Computed values

## low-density a-InGaZnO4 (ρ = 5.53 g/cm³), Zn atom (bonded to 4 O; 2.54 Å from the defect) at interstitial H (charge -1; as a hydroxyl; nearest metals Zn at 2.5 Å, Zn at 2.5 Å, Zn at 2.7 Å, Zn at 3.2 Å and Zn at 3.6 Å)
HSE06 on r2SCAN geometries results
remark: such values missed their lab check; a learned potential made the glass; it may ionize in a larger cell; metals trap two of the electrons, and in HSE06 such forms are almost never as stable as charge +1; includes a lasting rearrangement of the glass
⁶⁷Zn quadrupolar coupling constant C_Q: 23.0 MHz

## a-SiO2 (4.1 OH/nm²), tricarbonyl(trimethylenemethane)ruthenium adsorbed on a full inhibitor layer of tris(dimethylamino)(methyl)silane (bound by SiMe(NMe2)3 + H* → SiC5H15N2* + C2H7N; 1.4 per nm²), 1.45 nm² cell, gas at 10 Pa
transition-state theory on ωB97M-V//r2SCAN+rVV10 results
remark: not checked against measurements; one patch of a glass that a learned potential made; the slab has a lower form; with estimated vibrations
log10 of the equilibrium fractional coverage by the intact molecule at 250 °C, ignoring reactions: -7.8